Simulation summary

Hf2Mo3Si (space group P6_3/mmc) by r2SCAN → ω_p 4.18 eV, root mean square (RMS) electron velocity on the Fermi surface 4.07 ×10⁵ m/s, bulk resistivity × electron mean free path 12.1 ×10⁻¹⁶ Ω m²
Sr4Ni3C5 (space group C2/m) by r2SCAN → ω_p 1.34 eV, root mean square (RMS) electron velocity on the Fermi surface 2.29 ×10⁵ m/s, bulk resistivity × electron mean free path 70.5 ×10⁻¹⁶ Ω m², lowest plasma frequency ω_p 0.74 eV, maximum plasma frequency 1.64 eV, ρλ along the most favorable axis 46.3 ×10⁻¹⁶ Ω m²
Hf2Al3 (space group P4/m) by r2SCAN → ω_p 3.63 eV, root mean square (RMS) electron velocity on the Fermi surface 4.45 ×10⁵ m/s, bulk resistivity × electron mean free path 17.7 ×10⁻¹⁶ Ω m², lowest plasma frequency ω_p 3.35 eV, maximum plasma frequency 3.77 eV, ρλ along the most favorable axis 17.5 ×10⁻¹⁶ Ω m²
FePd2 (space group P-3m1) by r2SCAN → ω_p 6.65 eV, root mean square (RMS) electron velocity on the Fermi surface 6.16 ×10⁵ m/s, bulk resistivity × electron mean free path 8.15 ×10⁻¹⁶ Ω m², lowest plasma frequency ω_p 5.34 eV, maximum plasma frequency 7.21 eV, ρλ along the most favorable axis 6.80 ×10⁻¹⁶ Ω m²
Ca3Cu2Zn7 (space group R-3m) by r2SCAN → ω_p 4.94 eV, root mean square (RMS) electron velocity on the Fermi surface 5.93 ×10⁵ m/s, bulk resistivity × electron mean free path 13.3 ×10⁻¹⁶ Ω m², lowest plasma frequency ω_p 4.78 eV, maximum plasma frequency 5.26 eV, ρλ along the most favorable axis 12.0 ×10⁻¹⁶ Ω m²
Ca2NiFeN2 (space group Pmmm) by r2SCAN → ω_p 0.68 eV, root mean square (RMS) electron velocity on the Fermi surface 2.95 ×10⁵ m/s, bulk resistivity × electron mean free path 380 ×10⁻¹⁶ Ω m², lowest plasma frequency ω_p 0.20 eV, maximum plasma frequency 0.90 eV, ρλ along the most favorable axis 264 ×10⁻¹⁶ Ω m²
Bi3Sb2Te2 (space group C2/m) by r²SCAN+rVV10 → ω_p 2.79 eV, root mean square (RMS) electron velocity on the Fermi surface 6.55 ×10⁵ m/s, bulk resistivity × electron mean free path 43.0 ×10⁻¹⁶ Ω m², lowest plasma frequency ω_p 1.66 eV, maximum plasma frequency 3.55 eV, ρλ along the most favorable axis 29.2 ×10⁻¹⁶ Ω m²
EuTa6O16 (space group Amm2) by r2SCAN → ω_p 0.52 eV, root mean square (RMS) electron velocity on the Fermi surface 0.96 ×10⁵ m/s, bulk resistivity × electron mean free path 277 ×10⁻¹⁶ Ω m², lowest plasma frequency ω_p 0.26 eV, maximum plasma frequency 0.82 eV, ρλ along the most favorable axis 125 ×10⁻¹⁶ Ω m²